Simulation summary

PBE predicts that MgHgNF (space group P3m1) has a compression modulus of 67 GPa.
PBEsol gives Sc₂InAlN₄ (space group P2/m) a compression modulus of 212 GPa.
r²SCAN gives ordered Zn₀.₂₅Cd₀.₇₅Se (space group P4̄3m) a compression modulus of 55 GPa.
PBE+D3(BJ) predicts that ordered Mg₀.₇₅Zn₀.₂₅O (space group Pm3̄m) has a compression modulus of 161 GPa.
PBEsol predicts that ordered InSb₀.₇₅P₀.₂₅ (space group P4̄3m) has a compression modulus of 47 GPa.
PET-OMAD-S (machine-learned potential) predicts that Sr6CN2Te (space group P4/mmm) has a compression modulus of 45 GPa.
PET-OMat-S (machine-learned potential) gives In₂Co₃Ni₃C₂ (space group P4̄m2) a compression modulus of 197 GPa.
BLYP predicts that face-centered cubic Pt has a compression modulus of 194 GPa. In experiments on Pt (Fm-3m), the bulk modulus is 278.3 GPa (fcc).
LDA gives InGaSe₃ (space group R32) a compression modulus of 73 GPa.
PBE+D3(BJ) gives In₃GaSe₃S (space group P3m1) a compression modulus of 28 GPa.
PBE predicts that ZrHf₂Nb (space group Pmm2) has a compression modulus of 113 GPa.
SevenNet-l3i5 (machine-learned potential) gives ordered Ge₀.₇Si₀.₃ (space group R3m) a compression modulus of 71 GPa.
MACE-MPA-0 (machine-learned potential) predicts that ScCo4Si (space group P-6m2) has a compression modulus of 161 GPa.
MACE-MPA-0 (machine-learned potential) predicts that PtNiCu (space group P3m1) has a compression modulus of 187 GPa.
MACE-MPA-0 (machine-learned potential) gives ScCuOTe (space group Pmm2) (remark: doubtful: it relaxed to a cell whose proportions differ from the given one's by over 8%) a compression modulus of 77 GPa.
r²SCAN predicts that WO₃ (space group P4/nmm) has a compression modulus of 177 GPa. Measurements on WO3 (P21/c) find a bulk modulus of 27 GPa.
PBEsol gives LaO (space group Fm3̄m) a compression modulus of 141 GPa.
PBEsol predicts that MgPd (space group Pm3̄m) (keeping the MgAg lattice) has a compression modulus of 55 GPa.
GFN1-xTB (tight binding) predicts that V4MoN5 (space group R-3m) (remark: doubtful: it relaxed to a cell whose proportions differ from the given one's by over 8%) has a compression modulus of 181 GPa.
PBEsol gives InGaAl₂Sb₄ (space group Pmm2) a compression modulus of 51 GPa.
SevenNet-0 (machine-learned potential) predicts that Gd₃ZnC (space group Pm3̄m) has a compression modulus of 76 GPa.
r²SCAN gives half-Heusler TaFeSb (space group F-43m) a compression modulus of 190 GPa.
PBE+D3(BJ) gives BiPTe2 (space group P3m1) (on the lattice of BiAsTe2) a compression modulus of 35 GPa.
SevenNet-l3i5 (machine-learned potential) gives KLi₂AsO₄ (space group I4̄2m) a compression modulus of 50 GPa.